Formula & Symmetry & System & Theory & Remark & Result & measured \\
\hline
Ca3 Cl2 Cu2 O4 & I4/mmm & +0.5% isotropic strain within the (001) plane & PBEsol & doubtful & average DOS within approximately ±0.4 eV of the Fermi level 0.152 states/eV per atom & - \\
SiGe & P-6m2 & -1% uniaxial strain along [11-20] & HSE06 & - & calculated band gap 0.87 eV & Si0.5Ge0.5 (alloy, amorphous): optical gap 1.43 eV (film, hydrogenated a-Si,Ge:H, about 50 at.% Ge, magnetron sputtered, Tauc plot) \\
Ge2 Sb1 Sc1 Te2 & P4mm & +1% isotropic strain within the (001) plane & PBEsol & - & out-of-plane strain ε$_⊥$ for the (001) orientation -0.862 % & - \\
Cd1 Hg1 Se1 Te1 & P3m1 & - & PBEsol & - & cell volume per atom 31.7 A^3/atom & - \\
Cd3 Mg1 Se4 & Amm2 & keeping the MgCd$_3$S$_4$ lattice & PBE & without LO-TO splitting & highest optical phonon frequency at Γ 333 cm^-1 & - \\
Sn2GeSiO8 & P2/m & -3% biaxial strain in the (001) plane, other dimensions held & PBEsol & - & strain energy E$_s$ 33.17 meV/atom; mean in-plane stress σ$_∥$ (positive = tensile) -16.99 GPa & - \\
B2 RuAl & Pm$\bar{3}$m & under uniaxial strain of +1.6% in the [001] direction & PET-MAD-S 1.6 (machine-learned potential) & - & strain energy E$_s$ 2.308 meV/atom; tension-positive uniaxial stress 3.410 GPa & - \\
Ag1 Ga2 Ni1 & Amm2 & - & MACE-MPA-0 (machine-learned potential) & - & wavenumber of the lowest-lying optical phonon at the Brillouin zone centre (negative if imaginary) 38.95 cm^-1 & - \\
Mo2 Re1 S6 & Cm & -1.5% isotropic strain within the (001) plane & PBE & - & average DOS within approximately ±0.2 eV of the Fermi level 0.421 states/eV per atom & - \\
NaLi3Cr2O6 & P2/c & - & PBE+U & - & maximum spin magnetic moment on a single atom 2.120 μ_B & - \\
O4 Pb3 Sn1 & Pm & -1% isotropic strain within the (001) plane & LDA & doubtful & hole effective mass (harmonic mean over directions) 0.681 m_0 & - \\
Co1 Cr1 O4 Pt2 & P$\bar{1}$ & - & PBEsol & - & unit cell dimension a 2.829 Å; lattice parameter b 4.903 Å; cell length c 6.231 Å; crystallographic density D$_x$ 11.25 g/cm3; average nearest-neighbor distance ⟨d$_{NN}$⟩ 1.931 Å; shortest Co–X distance (X in the first shell) 1.902 Å & - \\
Bi1 Ge1 Sb1 Te4 & - & 2D slab & LDA & - & ionization potential (IP) 5.33 eV & - \\
Lu1 N1 Sc3 & Pm$\bar{3}$m & - & WC & - & average DOS within approximately ±0.2 eV of the Fermi level 1.564 states/eV per atom & - \\
O4 Sn1 Te1 & Cmmm & - & PBEsol & - & mean electronic dielectric constant ε$_∞$ 7.032 & - \\
C1 N1 Zr2 & Pm & - & LDA & - & average DOS within approximately ±0.4 eV of the Fermi level 0.359 states/eV per atom & - \\
O3 Sc2 & R3m & under uniaxial strain of -1.2% in the [11$\bar{2}$0] direction & rigid-ion Morse (force field) & - & strain energy E$_s$ 0.571 meV/atom; tension-positive uniaxial stress -1.191 GPa & - \\
CoNi3Si4 & Pm & - & r2SCAN & - & ΔH$_f$ -0.47 eV atom⁻¹ & - \\
Ga2 Se1 Te1 & P$\bar{6}$m2 & -1% isotropic strain within the (0001) plane & PBE+D3(BJ) & - & effective mass of electrons 0.08 m_0 & - \\
Cd1 Pb6 Se7 & R$\bar{3}$m & - & BLYP & doubtful: it includes the strain energy of another functional's geometry & ΔH$_f$ -0.57 eV atom⁻¹ & - \\
Cd1 Mg2 O4 Zn1 & P4/mmm & -2% isotropic strain within the (110) plane & PBEsol & - & unit cell dimension a 4.394 Å; cell length c 4.314 Å; crystallographic density D$_x$ 5.792 g/cm3; average nearest-neighbor distance ⟨d$_{NN}$⟩ 2.157 Å; shortest Mg–X distance (X in the first shell) 2.157 Å; maximum distance from Mg to its first-shell neighbors 2.197 Å & - \\
corundum-type Ti$_2$O$_3$ & R$\bar{3}$c & under uniaxial strain of +1.5% in the [0001] direction & PBEsol & - & average strain perpendicular to the loading direction -0.479 % & - \\
ScTaO4 & P21 & +4.5% biaxial strain in the (100) plane & HSE06 & - & calculated E$_g$ (direct) 4.661 eV & - \\
Cu1 Ga2 O4 & Fd$\bar{3}$m & - & revPBE & not the ground state; doubtful & average DOS within approximately ±0.4 eV of the Fermi level 0.483 states/eV per atom & - \\